PET-OMAD-S (machine-learned potential) predicts that a 2D slab of GaSe has a mean in-plane Young's modulus of the sheet of 65.31 N/m.

LDA gives Ga4CdMgO8 in F-43m, cubic (biaxially strained by +2% in the (001) plane) an energy relative to the unstrained cell of 4.541 meV/atom and a mean in-plane stress, positive in tension of 3.301 GPa.